First-principles data

Task: estimate the RPBE//rev-vdW-DF2 result for the reaction NiCl2* + SiH3* → NiCl* + SiH3Cl* on Si-terminated NiSi2(111) (remark: the saddle is only one stage's, and another may be higher; DFT didn't follow the whole path).
Answer: activation barrier from the separately adsorbed reactants 0.83 eV

Task: estimate the transition-state theory on rev-vdW-DF2//r²SCAN+rVV10 result for tricarbonyl(trimethylenemethane)ruthenium adsorbed on a full inhibitor layer of 2,2,6,6-tetramethyl-3,5-heptanedione (enol) (bound by Hthd + NH2* → C11H19O2* + NH3; 1.7 per nm²), less one molecule per cell, on amorphous Si3N4 with 4.3 NH2 and 4.3 NH per nm² (1.16 nm² cell) (remark: not checked against measurements; one patch of a glass that a learned potential made; the reference layer relaxed to a lower form; the slab has a lower form; with estimated vibrations).
Answer: Arrhenius activation energy of molecular desorption (250 °C) 0.51 eV, log10 of the rate constant of molecular desorption in s⁻¹ (150 °C) 11.4 and log10 of the rate constant of molecular desorption in s⁻¹ (250 °C) 12.6